Calculated properties

LDA gives ordered GeAs₀.₂₅P₀.₇₅ in I4mm, no. 107 a mean density of states in a window of roughly ±0.2 eV centred on EF of 0.220 states/eV per atom.